orthorhombic Hf2Au2Al3Ga (Fmmm) by PET-MAD-S 1.6 (machine-learned potential) => bulk elastic modulus 114 GPa
monoclinic ZrSeS4 (P2/m) by rev-vdW-DF2 => bulk elastic modulus 36 GPa
HgZn6Se7 (R3m) by DFT-HSE06 => bulk elastic modulus 60 GPa
orthorhombic LuAlC (Cmcm) by PET-MAD-S 1.6 (machine-learned potential) => bulk elastic modulus 102 GPa
rhombohedral NaLuTe2 (R-3m) by DFT-PBEsol => bulk elastic modulus 33 GPa
orthorhombic Fe3GaN (Cmcm) by DFT-r2SCAN (remark: doubtful) => bulk elastic modulus 141 GPa
Cd2HgZnSe4 (Ima2) by Stillinger-Weber (force field) => bulk elastic modulus 57 GPa
cubic ZrPt3 by DFT-PBEsol => bulk elastic modulus 251 GPa
orthorhombic AgH2OCl (Pmma) by DFT (LDA) => bulk elastic modulus 49 GPa
cubic Ag7Pb (Fm-3m) by GFN1-xTB (tight binding) => bulk elastic modulus 108 GPa
tetragonal Sc2FeAlC (P4/mmm) by DFT (LDA) => bulk elastic modulus 145 GPa
Ba2VInAl2S8 (P-42m) by DFT-r2SCAN => bulk elastic modulus 33 GPa
rhombohedral KZrTe2 (R3m) by DFT-PBEsol => bulk elastic modulus 38 GPa
rhombohedral Ca2TaTiO6 (R3) by MACE-MPA-0 (machine-learned potential) => bulk elastic modulus 158 GPa
CrRhTe (Cmcm), at 4 GPa by HSE06+D3(BJ) => bulk elastic modulus 115 GPa
trigonal BaAl2Sn2O8 (P-3) by SevenNet-l3i5 (machine-learned potential) => bulk elastic modulus 67 GPa
orthorhombic Rb2Ag2HfSe4 (C222) by DFT-PBEsol => bulk elastic modulus 25 GPa
monoclinic Co4Ni3Al (P2/m) by MACE-MPA-0 (machine-learned potential) => bulk elastic modulus 190 GPa
tetragonal Cs2K2Mg4Sb3As (I4mm) by DFT-PBEsol => bulk elastic modulus 20 GPa
Ga2InAs2Sb (P3m1) by PET-OMAD-S (machine-learned potential) => bulk elastic modulus 53 GPa
cubic Hf6MoSi (Pm-3) by PET-OMAD-S (machine-learned potential) => bulk elastic modulus 117 GPa
orthorhombic Hf4Fe3Co (Pmmm) by PET-OMat-S (machine-learned potential) => bulk elastic modulus 161 GPa
cubic LiNbRuGe (F-43m) by DFT (LDA) => bulk elastic modulus 193 GPa
orthorhombic RbCuMgS2 (Cmme) by PET-OMAD-S (machine-learned potential) => bulk elastic modulus 24 GPa